Ge5Si3 [Cm], neutral Ge-on-Si antisite (site 1 of 6), 32-atom cell, Ge-rich; PET-OMat-S (machine-learned potential); formation energy: 0.06 eV
Zn4ZrSb2As2 [P4/mmm], Hf_Zr defect, sublattice concentration 1/4; PBEsol; lattice parameter a: 3.933 angstrom; c: 12.65 angstrom; average nearest-neighbor distance at the 6-coordinate dopant site: 2.800 angstrom; per-atom volume change ΔV/V0: -0.220 %
cubic spinel ZnGa2O4, neutral V_Ga defect, 28 atoms per supercell; PBEsol; average outward displacement of the defect's nearest neighbors: 0.173 angstrom; largest host-atom relaxation distance: 0.189 angstrom
Hf4TiN5 [I4/mmm], neutral O interstitial, 50-atom cell; r2SCAN; mean density of states in a window of roughly ±0.4 eV centred on EF: 0.291 states/eV per atom
HfSnS4 [P21], Sb_S defect (site 4 of 4), sublattice concentration 1/16; r2SCAN; computed highest occupied to lowest unoccupied eigenvalue gap: 0.000 eV
MoSSe [Imm2], 2D form, 2-layer-thick film; PBE+D3(BJ); electron affinity (EA): 4.08 eV
ZrCuSiP [P4/nmm]; PBEsol; mean density of states in a window of roughly ±0.2 eV centred on EF: 0.153 states/eV per atom
In3Sb [Pm-3m], neutral O interstitial, 32-atom cell; LDA; largest host-atom relaxation distance: 0.083 angstrom
Bi2Sb2SeSTe4 [Cm], sheet, 1 layer; PBE0@PBE (remark: doubtful); IP: 6.11 eV
NbMoS4 [P-6m2], neutral S vacancy (next to 3 Nb), 24-atom cell; PBE+D3(BJ); mean density of states in a window of roughly ±0.4 eV centred on EF: 0.277 states/eV per atom
In3P2Sb [P3m1], neutral P_In defect (next to 4 P), 24-atom supercell, elemental reference states; PBE+D3(BJ); formation energy: 2.02 eV
(111) cubic Ag2O surface, 8.1 Å thick; PBE+D3(BJ); IP: 5.05 eV